tetragonal intermetallic MnNi2Ga3 (P4/mmm) by GGA-PBEsol => net magnetic moment 0.33 μB per atom
hexagonal Ag3Te (silver telluride) (P63/mmc), (11-20) slab, d_slab = 9.2 Å by HSE => density of states within about 0.2 eV of the Fermi level 0.198 states/eV per atom
tetragonal SrMgZnGe2 (strontium magnesium zinc germanide) (I-4m2), (100) slab, d_slab = 6.6 Å by PET-MAD-S 1.6 (machine-learned potential) => surface energy 1.04 J/m²
trigonal K3Cl2I (P-3m1), (11-20) slab, d_slab = 6.9 Å by HSE => mean distance to the nearest neighbour 3.191 Å, distance between the film's outermost nuclei 5.263 Å, shortest distance between two atoms 3.114 Å